Computed values

oxygen interstitial in a-InGaZnO$_4$, charge -2, as an oxide ion, with O bonded to Zn at 1.95 Å, Zn at 1.99 Å, Ga at 2.01 Å, In at 2.43 Å | r2SCAN meta-GGA (remark: a learned potential made the glass) | highest harmonic LVM wavenumber of the defect in a rigid host: 548 cm⁻¹ | Bader partial charge on that oxygen: -1.31 e